1. TaNbMo2C2 (P3m1): GGA-PBEsol (remark: without LO-TO splitting) ω_max(Γ) 665 1/cm